Calculations on CdZnTe2 [R3m, #160] with PBE+D3 yield a reciprocal of the direction-averaged inverse hole effective mass of 0.152 m_e.